Calculated properties

crystal  system  functional  remark  NQCC C_Q for ¹⁷O [MHz]  EFG tensor asymmetry
amorphous InGaZnO4  O atom (bonded to 1 In and 2 Ga; 2.86 Å from the defect) at interstitial H (charge -1; as H on metal; nearest metals Ga at 1.7 Å, Zn at 1.8 Å, Ga at 2.9 Å, Zn at 2.9 Å and Ga at 3.2 Å)  r2SCAN  such values missed their lab check; a learned potential made the glass; usually not the lowest form at this charge  5.04  0.27